Crystal; Theory; Remark; Result; measured
Cmcm YGe(001) on Fm-3m SrO(100), fit 2; r2SCAN+rVV10; -; "shortest distance across 2.21 Å; interface dipole 2.02 eV"; -
In/GaP(001); r2SCAN with HSE06 band edges; "this method failed a lab check: a barrier's change between two contacts on one III–V crystal; this method failed a lab check: a barrier's change between two nitrides or other such compounds on Si or Ge"; "electron barrier 1.48 eV; hole barrier 0.755 eV"; In on GaP: Schottky barrier for holes = 1.04 eV ((110) face, laterally homogeneous, image-force corrected, I/V)